DFT results

We ran PBEsol+D3 on Bi<sub>2</sub>OSr<sub>4</sub> [I4/mmm, #139] and found that its formation energy per atom is -1.69 eV/atom.

When C<sub>4</sub>TaTi<sub>3</sub> [Cmmm, #65] is calculated with SCAN+rVV10, the formation energy per atom is -0.99 eV/atom.

We ran mBEEF on Cu<sub>2</sub>GaMg [Fm-3m, #225] and found that its formation energy per atom is -0.22 eV/atom.

When YTa2Ge2 [I4/mmm] is calculated with hybrid DFT (HSE06) (remark: doubtful: it includes the strain energy of another functional's geometry), the formation energy per atom is -0.64 eV/atom.